Calculated properties

Nb2PdAl3 [P6_3/mmc, No. 194], point defect Ti_{Nb}, site fraction 1/12 by MS0 => density of states within about 0.4 eV of the Fermi level 0.464 states/eV per atom
scandium monotelluride (ScTe) [P6_3/mmc, No. 194], point defect In_{Sc}, site fraction 1/16 by r2SCAN+SOC => density of states within about 0.4 eV of the Fermi level 0.623 states/eV per atom
HgBa2CuO4 [P4/mmm, No. 123], point defect Ag_{Cu}, site fraction 1/4 by vdW-DF-cx => density of states within about 0.4 eV of the Fermi level 0.095 states/eV per atom
Hf3Zr4VN8 [R-3m, No. 166] by DFT-r2SCAN => density of states within about 0.4 eV of the Fermi level 0.274 states/eV per atom, spin polarisation near the Fermi level -6.83 %, largest spin moment on one atom 1.900 μB
hafnium disilicide (HfSi2) [C2/c, No. 15], point defect Zn_{Hf}, site fraction 1/10 by DFT-HSE06 => density of states within about 0.4 eV of the Fermi level 0.175 states/eV per atom
Zr5P2Se4 [C2/m, No. 12], point defect Pb_{Zr} (site 1 of 3), site fraction 1/15 by r2SCAN+D3(BJ) => density of states within about 0.4 eV of the Fermi level 0.418 states/eV per atom
Ir2Pt [I4/mmm, No. 139], point defect Pd_{Pt}, site fraction 1/9 by rMS-RPBEl => density of states within about 0.4 eV of the Fermi level 1.188 states/eV per atom
TaNb2MoC2 [P3m1], Si substituting for C (next to 6 Nb), 1 in 8 by AM05 => density of states within about 0.4 eV of the Fermi level 0.435 states/eV per atom
Ti6As2O [C2/m] by DFT-HSE06 => density of states within about 0.4 eV of the Fermi level 0.483 states/eV per atom
Ni5GeS2 [I4/mmm, No. 139], point defect O_{S}, site fraction 1/8 by DFT-r2SCAN (remark: doubtful: the cells may be in different spin or electronic states, so their differences needn't come from the stated change) => density of states within about 0.4 eV of the Fermi level 0.507 states/eV per atom, net spin moment of the cell 5.535 μB
ScRhCu2 [P4/mmm, No. 123] by r2SCAN+SOC => density of states within about 0.4 eV of the Fermi level 0.204 states/eV per atom
YAlGe [I4/mmm, No. 139], point defect Cd_{Al}, site fraction 1/10 by optB88-vdW => density of states within about 0.4 eV of the Fermi level 0.408 states/eV per atom
TiAgCuAl [P4mm, No. 99], neutral point defect Al_{Ag}, supercell of 32 atoms by DFT-HSE06 => density of states within about 0.4 eV of the Fermi level 0.413 states/eV per atom
Ti4Nb3VN8 [Cm], Mo substituting for Ti (site 3 of 4), 1 in 12 by DFT-r2SCAN => density of states within about 0.4 eV of the Fermi level 0.430 states/eV per atom
Ca2PtNiN [P4/mmm, No. 123] by DFT-HSE06 => density of states within about 0.4 eV of the Fermi level 0.290 states/eV per atom
YRuP [P-62m] by DFT-HSE06 => density of states within about 0.4 eV of the Fermi level 0.218 states/eV per atom
VIr6Rh [P4/mmm, No. 123] by MS0 => density of states within about 0.4 eV of the Fermi level 0.878 states/eV per atom
ZrMo2ReS8 [Pmm2, No. 25], point defect Bi_{Mo} (site 2 of 2), site fraction 1/4 by DFT (LDA) => density of states within about 0.4 eV of the Fermi level 0.422 states/eV per atom
Ti5AgAl4 [P4/mmm, No. 123] by MS-B86bl => density of states within about 0.4 eV of the Fermi level 0.859 states/eV per atom
Ru3Ge7 [Im-3m, No. 229], neutral point defect V_{Ru}, supercell of 40 atoms by DFT-r2SCAN => density of states within about 0.4 eV of the Fermi level 0.301 states/eV per atom
B2 IrAl, point defect Mn_{Ir}, site fraction 1/16 by DFT-PBEsol => density of states within about 0.4 eV of the Fermi level 0.180 states/eV per atom
Mo2IrRh [Pmm2], neutral Mo vacancy (site 2 of 2), 32-atom cell by optPBE-vdW => density of states within about 0.4 eV of the Fermi level 0.858 states/eV per atom
Sc4Ga3Si [Pmm2], Sb substituting for Si, 1 in 4 by DFT-r2SCAN => density of states within about 0.4 eV of the Fermi level 0.657 states/eV per atom
HfCrPt6 [P4/mmm, No. 123], point defect Zr_{Hf}, site fraction 1/4 by HSE12s => density of states within about 0.4 eV of the Fermi level 0.408 states/eV per atom, spin polarisation near the Fermi level -19.72 %, net spin moment of the cell 19.34 μB, largest spin moment on one atom 3.582 μB
HfTaSSe3 [P3m1], neutral Ta interstitial, 24-atom cell by HSEsol => density of states within about 0.4 eV of the Fermi level 0.351 states/eV per atom
Mg4La2IrRh [Amm2, No. 38], point defect Li_{Mg} (next to 2 Ir, 5 La, 4 Mg and 1 Rh), site fraction 1/12 by DFT-HSE06 => density of states within about 0.4 eV of the Fermi level 0.519 states/eV per atom
TaPdCu4 [F-43m], neutral Pd-on-Ta antisite, 24-atom cell by r2SCAN+SOC => density of states within about 0.4 eV of the Fermi level 0.445 states/eV per atom
Ti2MoGa2 [P4/mbm, No. 127], point defect Ge_{Ga}, site fraction 1/12 by HSEsol => density of states within about 0.4 eV of the Fermi level 0.434 states/eV per atom
Mg2AuAg [Fm-3m], Pd substituting for Au, 1 in 16 by DFT-PBEsol (remark: doubtful) => density of states within about 0.4 eV of the Fermi level 0.265 states/eV per atom
Y2Ge2Bi [P4/mbm] by r2SCAN+rVV10+SOC => density of states within about 0.4 eV of the Fermi level 0.508 states/eV per atom
La3Pt4 [R-3, No. 148], point defect Ca_{La}, site fraction 1/12 by DFT-r2SCAN => density of states within about 0.4 eV of the Fermi level 0.416 states/eV per atom
Sr2LaFe3O9 [P-3m1], Mn substituting for Fe (site 1 of 2), 1 in 9 by DFT-PBEsol => density of states within about 0.4 eV of the Fermi level 0.299 states/eV per atom, spin polarisation near the Fermi level -44.63 %, net spin moment of the cell 29.2 μB, largest spin moment on one atom 2.662 μB